{"compound": "O₂Si≡Si• centre near the SiO2/Si(110) interface", "system": "1.4 Å into the amorphous SiO2 from interface 1, total charge 0, reaction: Si-H + NH3 → Si-NH2 + H2", "method": "r2SCAN+rVV10", "remark": "one path at one site in one model; an end point may not be fully relaxed; not checked against measurements", "relative energy of the final state (zero = neutral passivated site alone + NH3 gas) [eV]": -0.65}
{"compound": "Si dangling bond with three Si back-bonds in the near-interface region of Si(001) covered by Al2O3", "system": "0.9 Å into the Si from interface 1, the upper (001) face of Si against Al2O3, total charge 0, reaction: Si-H + NH3 → Si-NH2 + H2", "method": "HISS", "remark": "one path at one site in one model; an end point may not be fully relaxed; not checked against measurements", "relative energy of the final state (zero = neutral passivated site alone + NH3 gas) [eV]": 0.27}